Computed values

Pb₂SiC [Cm, no. 8] by r²SCAN → D(E) averaged from about 0.2 eV below to about 0.2 eV above EF 0.340 states/eV per atom